Simulation summary

At the HSE06 level, interstitial La in 3C-SiC (F-43m) (in the lowest form on its migration path) (remark: not checked against measurements) shows a lowest principal value of the elastic dipole (positive if it expands the crystal) (charge +3, Fermi level at the valence band top) of 22.9 eV, a middle principal value of the elastic dipole (positive if it expands the crystal) (charge +3, Fermi level at the valence band top) of 41.2 eV and a highest principal value of the elastic dipole (positive if it expands the crystal) (charge +3, Fermi level at the valence band top) of 44.7 eV.